Computed values

| formula | space group | theory | bulk modulus B [GPa] |
|---|---|---|---|
| SnLiS$_2$ | R-3m, no. 166 | r2SCAN | 51 |
| Fe$_2$P$_3$S | Pm, no. 6 | r2SCAN | 160 |
| La2Zn3Al5 | Ibam | r2SCAN | 78 |
| Sc3Ni2Zn | P4/mmm | r2SCAN | 102 |
| Cs2KSmCl6 | Fm-3m | r2SCAN+rVV10 | 20 |
| Co$_7$Si | Fm-3m, no. 225 | r2SCAN | 205 |
| Ga$_2$RuNiCa | I-4m2, no. 119 | r2SCAN | 92 |
| Sn$_3$Rh$_4$Mg | I4/mmm, no. 139 | r2SCAN | 159 |
| C7H8N2O4S | P-1 | r2SCAN+rVV10 | 15 |
| C$_4$H$_4$CoN$_2$O$_6$V$_2$ | C2/c, no. 15 | r2SCAN+rVV10 | 54 |
| Au4SiP8 | I41/a | r2SCAN | 78 |
| La4RuRh2 | C2/m | r2SCAN | 61 |